Computed values

GGA-PBEsol predicts that LiRuF₆ (space group P312) (ε_biax = +2.4% in the (0001) plane) (remark: without LO-TO splitting) has a top zone-centre optical mode of 637 cm⁻¹.
rev-vdW-DF2 gives Ru₅Ge₂Si₃ (space group P4/mmm) a computed energy gap of 0.00 eV.
GGA-PBEsol predicts that In₂Ga₃P₃As₂ (space group R3m) has a volume of 23.2 Å³ per atom.
DFT-LDA gives K₂Li₂SeTe (space group P4mm) (-1.2% axial strain in the [110] direction) a volume of 24.8 Å³ per atom.
r²SCAN+rVV10+SOC gives Hf₄CN₃ (space group I4/mmm) a formation enthalpy of -1.82 eV per atom.
r²SCAN gives KAuBr2 (space group R-3m) a volume of 44.3 Å³ per atom.
GGA-PBEsol predicts that NaBaAgGeSe₄ (space group I-4) has a volume of 26.8 Å³ per atom.
MACE-MPA-0 (machine-learned potential) predicts that TaVGe₂Si₂ (space group C2/m) has a lowest q = 0 optical phonon frequency ν_opt (minus sign if imaginary) of 118.9 cm⁻¹.
DFT-LDA gives MgHg3SeTe3 (space group R3m) (remark: doubtful: it includes the strain energy of another functional's geometry) a formation enthalpy of -0.30 eV per atom.
PET-OMat-S+D3(BJ) (machine-learned potential) predicts that Co₂P₂SeS (space group P2₁) has a B0 of 161 GPa.
r²SCAN predicts that Mg4Te5O3 (space group R3) has a volume of 20.5 Å³ per atom.
GGA-PBEsol predicts that Na₄H₂O₂BrCl (space group Pm) has a volume of 15.8 Å³ per atom.